First-principles data

Task: estimate the PBEsol result for Be2CdHgS4 (P3m1, trigonal).
Answer: hole mass (harmonic mean over directions) 0.537 m_e

Task: estimate the PBE+D3(BJ) result for C5GeSi4 (Cm, monoclinic) (at 8 GPa).
Answer: hole mass (harmonic mean over directions) 0.480 m_e

Task: estimate the LDA result for B2Ga3N5 (I-4m2, tetragonal).
Answer: hole mass (harmonic mean over directions) 0.517 m_e

Q: What does LDA give for w-boron nitride (+2.4% uniaxial strain along [1-100])?
A: The hole mass (harmonic mean over directions) is 0.700 m_e, the energy relative to the unstrained cell is 9.764 meV/atom and the uniaxial stress, positive in tension is 21.97 GPa.

Q: What does PBE+D3 give for rhombohedral perovskite LAO?
A: The hole mass (harmonic mean over directions) is 1.664 m_e.

Task: estimate the vdW-DF-C09 result for O6PbSnSrTi (P4/mmm, tetragonal) (on the lattice of PbSrZrSnO6).
Answer: hole mass (harmonic mean over directions) 1.322 m_e

Task: estimate the PBE+SOC result for AsBrCaMg (Pmm2, orthorhombic) (remark: doubtful).
Answer: hole mass (harmonic mean over directions) 1.901 m_e

Task: estimate the PBEsol result for MgPbS2 (R3m, rhombohedral).
Answer: hole mass (harmonic mean over directions) 0.726 m_e

Q: What does PBEsol give for K2TeOF4 (Cmcm) (remark: doubtful)?
A: The hole mass (harmonic mean over directions) is 6.471 m_e.

Q: What does PBEsol+SOC give for C4PbSi3 (P3m1, trigonal)?
A: The hole mass (harmonic mean over directions) is 0.661 m_e.

Q: What does PBEsol give for InN5Sc3Y (Cm, monoclinic) (+1% biaxial strain in the (010) plane)?
A: The hole mass (harmonic mean over directions) is 0.534 m_e, the energy relative to the unstrained cell is 2.934 meV/atom and the mean in-plane stress, positive in tension is 4.035 GPa.

Q: What does PBE give for HfO2 (Pca21) (+1% uniaxial strain along [100])?
A: The hole mass (harmonic mean over directions) is 1.957 m_e, the energy relative to the unstrained cell is 0.895 meV/atom and the uniaxial stress, positive in tension is 2.768 GPa.

Task: estimate the PBEsol result for Mg4S5Zn (C2/m, monoclinic).
Answer: hole mass (harmonic mean over directions) 0.631 m_e

Q: What does GFN1-xTB (tight binding) give for HfO8Ti3 (Cmmm, orthorhombic) (+1.5% biaxial strain in the (010) plane, other dimensions held)?
A: The hole mass (harmonic mean over directions) is 0.797 m_e, the energy relative to the unstrained cell is 4.967 meV/atom and the mean in-plane stress, positive in tension is 5.289 GPa.

In experiments on unstrained SiC (3C, F-43m), the hole mass is 0.45 m_e.
Q: What does PBEsol give for 3C-silicon carbide (+3.6% shear strain between [001] and [110])?
A: The hole mass (harmonic mean over directions) is 0.516 m_e, the energy relative to the unstrained cell is 10.21 meV/atom and the shear stress is 8.775 GPa.

Q: What does PBEsol give for AlBiFe2O6 (R3, rhombohedral)?
A: The hole mass (harmonic mean over directions) is 1.672 m_e and the largest spin moment on one atom is 3.642 μB.

Task: estimate the vdW-DF-cx result for Br3H3Sc2 (R32, rhombohedral).
Answer: hole mass (harmonic mean over directions) 0.520 m_e

Q: What does PBE+D3(BJ) give for Cd2Mg2Se3Te (Cm, monoclinic) (remark: doubtful)?
A: The hole mass (harmonic mean over directions) is 0.364 m_e.

Q: What does PBEsol give for MgZnO2 (P3m1) (+1.5% biaxial strain in the (0001) plane)?
A: The hole mass (harmonic mean over directions) is 0.821 m_e, the energy relative to the unstrained cell is 3.926 meV/atom and the mean in-plane stress, positive in tension is 3.684 GPa.

Q: What does GLLB-SC give for Cd4S3Se (P-43m, cubic) (-1% uniaxial strain along [110])?
A: The hole mass (harmonic mean over directions) is 0.341 m_e.

Task: estimate the GFN1-xTB (tight binding) result for a sheet of MoSSe (+1.5% uniaxial strain in its plane, at right angles to a shortest lattice vector, other dimensions held).
Answer: hole mass (harmonic mean over directions) 1.361 m_e, energy relative to the unstrained cell 1.759 meV/atom and uniaxial stress, positive in tension 1.154 N/m

Q: What does PBEsol give for Al2BaO6Zr (R32, rhombohedral) (at 1.5 GPa)?
A: The hole mass (harmonic mean over directions) is 1.032 m_e.

Q: What does PBEsol give for Ga4Al2PAs5 (Cm) (-1.5% biaxial strain in the (100) plane)?
A: The hole mass (harmonic mean over directions) is 0.157 m_e, the energy relative to the unstrained cell is 5.494 meV/atom and the mean in-plane stress, positive in tension is -2.599 GPa.

Task: estimate the PBEsol result for SiGe (P-3m1).
Answer: hole mass (harmonic mean over directions) 0.175 m_e